{"formula": "fluorinated α-Al2O3(1-102), with 8.2 terminal F and 8.2 bridging F per nm²", "case": "recoil ejection of AlF from the surface, kick along the outward normal to the group AlF as a whole with ligands that it shared with its neighbours, which has 5 Al-O and 2 F-Al bonds to the surface and whose Al lies 3.19 Å below the highest atom, 1.22 nm² cell at 0 K, one trajectory after a recoil of 21.16 eV", "xc": "r2SCAN molecular dynamics", "magnetic moment within the AlF's atomic spheres (at 5.82 fs) [μB]": 0.00, "magnetic moment within the AlF's atomic spheres (at 12.35 fs) [μB]": 0.00, "magnetic moment within the AlF's atomic spheres (at 20 fs) [μB]": 0.00, "magnetic moment within the AlF's atomic spheres (at 28.07 fs) [μB]": 0.00, "magnetic moment within the AlF's atomic spheres (at 37.5 fs) [μB]": 0.00, "magnetic moment within the AlF's atomic spheres (at 47.71 fs) [μB]": 0.00}